Simulation summary

Au₂MgPd₃ (space group #164), on the lattice of MgPd3Cu2 | r2SCAN+rVV10 | calculated band gap Eg: 0.00 eV